Crystal  Space group  System  Method  Result
NiAs-type titanium monoselenide  -  -  DFT-PBE  DOS near E$_{F}$ (about ±0.2 eV) 0.623 states/eV per atom; Fermi velocity averaged over the Fermi surface 2.387 10⁵ m/s
umangite (Cu$_{3}$Se$_{2}$)  -  -  DFT-PBEsol  DOS near E$_{F}$ (about ±0.2 eV) 0.827 states/eV per atom
CoNiSi$_{2}$  P4/mmm  constrained to the IrCoSi$_{2}$ lattice  DFT-PBE  DOS near E$_{F}$ (about ±0.2 eV) 0.665 states/eV per atom; Fermi velocity averaged over the Fermi surface 3.602 10⁵ m/s
Al$_{6}$WTi  P4/mmm  -2.4% (001) biaxial strain  DFT-PBE  DOS near E$_{F}$ (about ±0.2 eV) 0.309 states/eV per atom; strain energy 18.31 meV/atom; average in-plane stress (σ$_{xx}$ + σ$_{yy}$)/2 (tensile > 0) -8.250 GPa